First-principles data

the sodium lithium copper oxide NaLiCu₂O₂ (space group No. 71) was studied in r²SCAN, where its volume per atom equals 13.3 Å^3/atom.
PtCd4 (space group P4/nbm) was studied in GGA-PBEsol, where its mass per unit volume equals 10.26 g/cc, its average nearest-neighbor distance ⟨dNN⟩ equals 2.735 Å, its lattice parameter along the a axis equals 5.965 Å, its c equals 5.866 Å and its mean Cd-site bond distance (CN = 13) equals 3.205 Å.
Within TPSS, the cadmium mercury zinc sulfide Cd₂HgZnS₄ (space group No. 156) (-0.8% (0001) biaxial strain) is found to have a mh* (harmonic average over directions) of 0.314 m_e.
Within GGA-PBE, the dysprosium manganese germanide DyMn₄Ge₈ (space group No. 139) is found to have a formation energy from the elements of -0.06 eV/atom.
MgZnO2 (space group R-3m) (+2.4% uniaxial strain along [0001]) was studied in GGA-PBE, where its effective mass of electrons equals 0.25 m_e.
TmPrFe₁₀ intermetallic (space group No. 47) was studied in GGA-PBE, where its formation energy from the elements equals 0.00 eV/atom.
A sheet of TaS2 was studied in GGA-PBEsol, where its formation energy from the elements equals -1.11 eV/atom.
the yttrium scandium indium nitride YSc₄InN₆ (space group No. 12) (+2.4% (001) biaxial strain) was studied in SevenNet-0 (machine-learned potential), where its volume per atom equals 12.7 Å^3/atom.